r2SCAN predicts that Al5InGa2P2As6 (Cm) has a calculated band gap of 1.51 eV.

LDA gives an In-on-Cd substitution in cadmium mercury sulfide CdHgS2 (I-42d) (1 in every 8 substituted) (remark: doubtful: it includes the strain energy of another functional's geometry) a substitution energy of 0.33 eV.

PBEsol+U gives Cu substituting for Co in CoSnF6 (R-3) (1 in 4) a net spin moment of the cell of 10 μB and a largest spin moment on one atom of 2.814 μB.

HSE06 predicts that the neutral Ta vacancy in TaZr3C2N2 (R-3m) (supercell size: 32 atoms, reference: pure elements) (remark: doubtful: it includes the strain energy of another functional's geometry) has a defect formation energy of 6.49 eV.

r2SCAN gives the (100) intermetallic Au3Ag2In surface (Pmmn) (7.2 Å thick film) (remark: doubtful) a density of states within about 0.2 eV of the Fermi level of 0.287 states/eV per atom.

rVV10 gives an isolated sheet of hafnium telluride HfTe (P4/nmm) (1L) an energy of formation of -0.47 eV per atom.

EV93 predicts that an isolated sheet of Sn4HfSSe9 (Cm) (2 layers thick) (remark: doubtful) has an electron affinity of 4.90 eV.

EAM (force field) predicts that the (100) intermetallic Au3Ag surface (I4/mmm) (6.1 Å thick film) has a surface energy of 1.03 J/m².